crystal, space group, system, method, result
InAlPSb, P2_1/m, -, GGA-PBEsol, density of states within about 0.2 eV of the Fermi energy 0.297 states/eV per atom
CuInS2, -, "(010)-oriented film, approximately 8 Å thick, indexed in the ordered unit cell, with Te on the outermost S sites", HISS, electron affinity (EA) 3.9 eV
thortveitite (Sc2Si2O7), -, "substitutional Pd impurity at the Sc site (Pd_Sc), x_Pd = 25%", optB88-vdW, net spin magnetic moment per cell 1 μ_B; maximum local spin moment 0.588 μ_B
Mg2Zn3S5 (100) surface, I-4m2, film 3.9 angstroms in thickness, r²SCAN, computed band gap Eg 3.5 eV